hexagonal CaAu6Al4 in P-6m2, #187 / r²SCAN / hyperbolic bandwidth: 0.00 eV / average interband ε₂ between 800 and 2500 nm: 53
tetragonal Ca3Au2Ga in P4/mmm, #123 / r²SCAN / hyperbolic bandwidth: 0.00 eV / average interband ε₂ between 800 and 2500 nm: 23